Calculated properties

| compound | space group | functional | volume [Å³ per atom] |
|---|---|---|---|
| Pt₂Au | I4/mmm, no. 139 | r²SCAN | 16.0 |
| Hf2ZrSe4Te2 | Cm | r²SCAN+D3(BJ) | 27.3 |
| Pb₃ZnSTe₃ | Amm2, no. 38 | r²SCAN | 32.3 |
| Hf₃Fe₄In | C2/m, no. 12 | HSEsol | 14.6 |